DFT results

Ra2FeTaO6 [Fm-3m], Cl substituting for O, 1 in 24; HSE06 (remark: not the ground state); cell spin magnetic moment 19 μB
W₅V₄Nb [P4/mmm]; HSE06; computed band-gap energy 0.00 eV
rock salt silver chloride [Fm3̄m], Te-for-Cl substitution, 6.25% Te; HSE06 (remark: doubtful); computed largest energy gap near the Fermi level 1.713 eV; computed HOMO-LUMO energy gap ΔE_HL 0.000 eV; vs experiment: undoped AgCl (Fm-3m): band gap = 3.25 eV (indirect)
ordered In₀.₇₅Ga₀.₂₅P [R3m], neutral vacant P site (site 3 of 8), 48-atom cell; HSE06 (remark: doubtful); cell spin magnetic moment 1 μB
CuAgYCa [F4̄3m], neutral Ca-on-Y antisite, 32-atom cell; mBEEF; electronic density of states near the Fermi level (within about 0.4 eV) 0.677 states/eV per atom
ZrHfGe₂As₂ [P4mm], neutral vacant As site (9-fold site), 24-atom cell, from the pure elements; SevenNet-l3i5 (machine-learned potential); formation enthalpy 2.41 eV
YLaNa₂Se₄ [P2/m], As-for-Se substitution (next to 1 La, 3 Na and 2 Y), 1 in 16; r2SCAN+D3(BJ); cell spin magnetic moment 1 μB; maximum local spin moment 0.531 μB
Mg2Cd3S3Se2 [R3m]; PBEsol+D3 (remark: doubtful: it includes the strain energy of another functional's geometry); formation energy per atom -0.93 eV/atom
CuNi₂Te₄S₂ [Cm]; SG4; electronic density of states near the Fermi level (within about 0.4 eV) 0.573 states/eV per atom
CuV₁₂Ge₃ [Pmmm]; optB86b-vdW; electronic density of states near the Fermi level (within about 0.4 eV) 1.311 states/eV per atom
AuMoTi₂(110) surface [Fm3̄m], 8.9 Å film; EAM (force field); surface energy γ 1.33 J/m²
Pb₇Se₄Te₃ [Immm], neutral vacant Se site (site 1 of 2), 28-atom cell, from the pure elements; PBEsol; formation enthalpy 2.26 eV
half-Heusler ZrPdGe [F-43m], Sc substituting for Zr, 1 in 8; MS2 (remark: doubtful: it includes the strain energy of another functional's geometry); ΔE_sub 0.27 eV
Zr3Pd4Sb2As2 [I-42m]; HSE06; lattice parameter a 6.283 Å; length of lattice vector c 11.89 Å; density 7.728 g/cm3; avg. NN distance r_NN 2.647 Å; mean interatomic distance between antimony and its 4 nearest neighbouring atoms 2.690 Å
AlCuGe(110) surface [F4̄3m], 4.1 Å film; r2SCAN; avg. NN distance r_NN 2.455 Å; distance between the top and bottom atomic planes of the slab 2.161 Å; shortest interatomic distance 2.429 Å
Cu₄Rh₃ [I4/mmm], Ag-for-Rh substitution (next to 8 Cu and 4 Rh), 6.67% Ag; rev-vdW-DF2; electronic density of states near the Fermi level (within about 0.4 eV) 0.908 states/eV per atom
AlCu₃Ti₂ [P6₃/mmc], neutral vacant Ti site, 36-atom cell; r2SCAN; electronic density of states near the Fermi level (within about 0.4 eV) 0.642 states/eV per atom; spin polarization near the Fermi level 10.86 %; cell spin magnetic moment 14.94 μB; maximum local spin moment 1.169 μB
Ga₂Cu₂NiPdZr₂ [P4̄m2], neutral vacant Cu site (8-fold site), 32-atom cell, from the pure elements; r2SCAN+rVV10; formation enthalpy -0.09 eV
PdMg₅(110) surface [P4/mmm], 9.1 Å film; SG4 (remark: doubtful: it includes the strain energy of another functional's geometry); surface energy γ 0.94 J/m²
Al₂PbSrO₆ [Fm3̄m]; MACE-MPA-0 (machine-learned potential); formation energy per atom -2.39 eV/atom
MgLa2VO6 [R-3], neutral O vacancy, 30-atom cell, from the pure elements; r2SCAN; formation enthalpy 5.32 eV
V₃C₂ [P4/mbm]; r2SCAN; mean atomic volume 9.2 Å3/atom
V₂Mg₂CaO₈ [R3m]; HSE06; optical absorption threshold at 10 per micron 5.188 eV; reflectance at 589 nm 10.82 %; refractive index n (λ = 589 nm) 1.980; optical extinction coefficient at a wavelength of 589 nm 0.000; refractive index n (λ = 193 nm) 2.129; optical extinction coefficient at a wavelength of 193 nm 0.787
AlIn₂(010) surface [Fddd], 9.7 Å film; r2SCAN+rVV10 (remark: doubtful); electronic density of states near the Fermi level (within about 0.2 eV) 0.377 states/eV per atom
WMo11 [Immm], neutral Mo vacancy (site 2 of 5), 24-atom cell; r2SCAN; electronic density of states near the Fermi level (within about 0.4 eV) 0.635 states/eV per atom
CuYSrSe₃ [Cmcm], Pb-for-Cu substitution, 1 in 6; MACE-MPA-0 (machine-learned potential); ΔE_sub 2.27 eV
Au₅Pd₄(010) surface [Immm], 8.5 Å film; HSE06; computed band-gap energy 0.00 eV
WMoS2Se2, sheet; r2SCAN+rVV10 (remark: doubtful); electron affinity χ 3.70 eV
Sn₄NbS₈Se₂ [P3̄m1], Br-for-Se substitution, 1 in 6; vdW-DF2 (remark: doubtful: it includes the strain energy of another functional's geometry); ΔE_sub -0.83 eV
AlMo₃W₂N₆ [P3m1], neutral vacant W site (site 1 of 2), 48-atom cell, from the pure elements; BLYP (remark: doubtful: it includes the strain energy of another functional's geometry); formation enthalpy 0.14 eV
Zn₂MgSSe₂(112̄0) surface [P3m1], 6.0 Å film; HSE06; electron affinity χ 3.18 eV
Au₅AgCuPd [C2/c]; EAM (force field); bulk modulus K 161 GPa